Simulation summary

According to PBEsol + Landauer transport, substitutional Mn on the Al site at the Σ5(210)[001] symmetric tilt grain boundary of CsCl-type NiAl (with 1.36 solute atoms per square nanometre) (remark: the same calculation in r2SCAN missed its lab check on pure metals' clean boundaries; what a magnetic solute adds depends strongly on the functional; may not be converged) has a RA_↑ of 1.65 fΩ m² and a specific resistance for spin-down electrons of 1.69 fΩ m². According to LDA + Landauer transport, Ti on the Al site at the Σ11 (113)[1-10] symmetric tilt GB in L1_2 Al<sub>3</sub>Sc (with 0.9 solute atoms per square nanometre) (remark: the same calculation in r2SCAN missed its lab check on pure metals' clean boundaries; the functionals differ widely on the added resistance; what a magnetic solute adds depends strongly on the functional; the functionals differ on the solute's moment; may not be converged; its magnetic state is unsure) has a RA_↑ of 3.43 fΩ m² and a specific resistance for spin-down electrons of 3.43 fΩ m². According to LDA + Landauer transport, nickel on the Al sublattice at the Σ3 (111)[1-10] symmetric tilt grain boundary in RuAl with the CsCl structure (with 6.49 solute atoms per square nanometre) (remark: the same calculation in r2SCAN missed its lab check on pure metals' clean boundaries; the functionals differ widely on the added resistance; the functionals differ on the solute's moment; may not be converged; its magnetic state is unsure) has a RA_↑ of 3.48 fΩ m² and a specific resistance for spin-down electrons of 3.48 fΩ m².